Hf4GaSn (Pbcm), 2 + 2 superlattice by PET-MAD-S 1.6 (machine-learned potential) -> V/N 20.9 Å^3/atom